a free-standing (110) film of 6 cation layers cut from tetragonal (P42/nmc) Hf0.5Zr0.5O2, indexed on a 3.6 × 3.6 × 5.2 Å cell, Hf and Zr in alternate planes, with 1 × (O replaced by NH) on each face per 26 Å² cell
functional: PBEsol on r2SCAN+rVV10 geometries
remark: not checked against measurements; it may have no barrier to the lower form; sensitive to the arrangement of H; only metastable
magnitude of the difference between its faces' vacuum levels: 0.01 eV

slab model of the tetragonal HfO2 (110) surface (P42/nmc, free-standing, 4 cation layers), H2O adsorbed on both surfaces at 2 per 26 Å² each, indexed to lattice parameters 3.6, 3.6 and 5.2 Å
functional: LDA on r2SCAN+rVV10 geometries
remark: not checked against measurements; sensitive to the arrangement of H
magnitude of the difference between its faces' vacuum levels: 0.00 eV

a free-standing (001) film of 6 cation layers cut from anatase (I41/amd) TiO2, 2×2 cell, with 3 × (O replaced by NH) on each face per 57 Å² cell
functional: LDA on r2SCAN+rVV10 geometries
remark: not checked against measurements; sensitive to the arrangement of H
magnitude of the difference between its faces' vacuum levels: 0.00 eV

unsupported 6-cation-layer ZrO2 (100) slab cleaved from the monoclinic P21/c phase, NH substituted for O on both faces, 1 per face per 28 Å² cell
functional: r2SCAN on r2SCAN+rVV10 geometries
remark: not checked against measurements; sensitive to the arrangement of H
magnitude of the difference between its faces' vacuum levels: 0.00 eV

a free-standing (10-10) film of 6 cation layers cut from wurtzite (P63mc) AlN, 2×1 cell, with 1 NH3 taken up on each face per 31 Å² cell
functional: r2SCAN on r2SCAN+rVV10 geometries
remark: not checked against measurements; sensitive to the arrangement of H
magnitude of the difference between its faces' vacuum levels: 0.00 eV

substrate-free film of 10 cation planes cut parallel to (110) from a halite-type MgO crystal (Fm-3m), 2 by 2 cell, each surface having taken up 3 H2O for every 50 Å²
functional: PBEsol on r2SCAN+rVV10 geometries
remark: not checked against measurements; sensitive to the arrangement of H
magnitude of the difference between its faces' vacuum levels: 0.14 eV

substrate-free film of 10 cation layers cut parallel to (11-20) from a wurtzite-type ZnO crystal (P63mc), NH3 adsorbed on both faces, 1 per 29 Å² on each
functional: PBEsol on r2SCAN+rVV10 geometries
remark: not checked against measurements; sensitive to the arrangement of H
magnitude of the difference between its faces' vacuum levels: 0.00 eV

β-Ga2O3(001) slab in vacuum (6 cation layers, bulk space group C2/m), 5 H2O adsorbed per side per 37 Å², (2×1) surface unit cell, indices of the 12.2 × 3.0 × 5.8 Å bulk cell
functional: r2SCAN on r2SCAN+rVV10 geometries
remark: not checked against measurements; some molecules are loosely bound and turn easily; sensitive to the arrangement of H
magnitude of the difference between its faces' vacuum levels: 0.00 eV